O vacancy in amorphous In-Ga-Sn-Zn oxide (In:Ga:Sn:Zn = 2:1:1:2); r2SCAN (remark: a learned potential made the glass; not checked against measurements; the RPA puts such levels lower in energy; some of its traps are shallow in r2SCAN, and may ionise in a larger cell); standard deviation of the (+2/0) charge transition level over sites: 0.34 eV; standard deviation of the (+2/0) charge transition level over sites, after any downhill hop in each charge state: 0.26 eV; σ of ε(+2/0) over sites, both charges on the same site: 0.38 eV
one N atom replacing one O atom in amorphous In-Ga-Zn oxide (In:Ga:Zn atomic ratio 1:1:4); HSE06 (remark: a learned potential made the glass; not checked against measurements, and a related check on crystals missed; a single hole may be bound too weakly); standard deviation of the (+1/0) charge transition level over sites: 0.43 eV; SD over sites of the (+1/0) CTL above the VBM: 0.41 eV
interstitial oxygen in amorphous indium gallium zinc oxide (In:Ga:Zn = 5:1:6); DD-PBE0 (remark: a learned potential made the glass; not checked against measurements, and a related check on crystals missed); standard deviation of the (0/-2) charge transition level over sites: 0.14 eV; SD over sites of the (0/-2) CTL above the VBM: 0.13 eV
O_i in a-Ga-Zn-O (Ga:Zn = 5:1); HISS (remark: a learned potential made the glass; not checked against measurements, and a related check on crystals missed); standard deviation of the (0/-2) charge transition level over sites: 0.21 eV; SD over sites of the (0/-2) CTL above the VBM: 0.22 eV
V_O containing one H in a-SnO2; HISS (remark: a learned potential made the glass; not checked against measurements; some of its traps are shallow in r2SCAN, and may ionise in a larger cell; at some sites another trap is over 1 eV lower); standard deviation of the (+1/-1) charge transition level over sites: 0.48 eV; standard deviation of the (+1/-1) charge transition level over sites, after any downhill hop in each charge state: 0.55 eV
H_i in a-In-Ta-O (In:Ta = 5:1); r2SCAN (remark: a learned potential made the glass; not checked against measurements; the RPA puts such levels lower in energy; single trapped electrons weren't searched, and may be lower in hybrids); σ[ε(+1/-1)] over sites (q = -1: hydride only): 0.19 eV
two H at a single O vacancy site in amorphous In Ga Zn oxide with In, Ga and Zn in the atomic ratio 1:4:1; HISS (remark: a learned potential made the glass; not checked against measurements); standard deviation of the (+2/0) charge transition level over sites, after any downhill hop in each charge state: 0.29 eV
an O vacancy holding one H in amorphous In-Sn oxide (In:Sn = 1:1); HISS (remark: a learned potential made the glass; not checked against measurements; some of its traps are shallow in r2SCAN, and may ionise in a larger cell; leaves out sites that trap nothing; at some sites another trap is over 1 eV lower); standard deviation of the (+1/-1) charge transition level over sites: 0.55 eV; standard deviation of the (+1/-1) charge transition level over sites, after any downhill hop in each charge state: 0.46 eV
interstitial hydrogen in amorphous aluminum tin zinc oxide (Al:Sn:Zn = 1:2:4); DD-PBE0 (remark: a learned potential made the glass; not checked against measurements; some of its traps are shallow in r2SCAN, and may ionise in a larger cell); standard deviation of the (+1/-1) charge transition level over sites: 0.25 eV; standard deviation of the (+1/-1) charge transition level over sites, after any downhill hop in each charge state: 0.29 eV
H_i in a-In-Al-O (In:Al = 2:1); HSE06 (remark: a learned potential made the glass; not checked against measurements; the RPA puts such levels lower in energy; some of its traps are shallow in r2SCAN, and may ionise in a larger cell); standard deviation of the (+1/-1) charge transition level over sites: 0.24 eV; standard deviation of the (+1/-1) charge transition level over sites, after any downhill hop in each charge state: 0.23 eV
Cl on O's site in amorphous In-Ga oxide (In:Ga = 3:1); HSE06 (relaxed in HSE06) (remark: a learned potential made the glass; not checked against measurements; some sites trap no further electrons; some of its traps are shallow in r2SCAN, and may ionise in a larger cell); standard deviation of the (+1/-1) charge transition level over sites: 0.47 eV
V_O in amorphous In-Ga-O (In:Ga = 1:5 at. ratio); HISS (remark: a learned potential made the glass; not checked against measurements); standard deviation of the (+2/0) charge transition level over sites, after any downhill hop in each charge state: 0.29 eV
one H atom captured in an O vacancy in a-InSnZnO_x (In:Sn:Zn = 4:1:1); HSE06 (remark: a learned potential made the glass; not checked against measurements; the RPA puts such levels lower in energy; some of its traps are shallow in r2SCAN, and may ionise in a larger cell; leaves out sites that trap nothing; at some sites another trap is over 1 eV lower); standard deviation of the (+1/-1) charge transition level over sites: 0.34 eV; standard deviation of the (+1/-1) charge transition level over sites, after any downhill hop in each charge state: 0.33 eV
interstitial O in amorphous In-Zn oxide (In:Zn = 1:3); HSE06 (remark: a learned potential made the glass; not checked against measurements, and a related check on crystals missed); standard deviation of the (0/-2) charge transition level over sites: 0.12 eV; SD over sites of the (0/-2) CTL above the VBM: 0.14 eV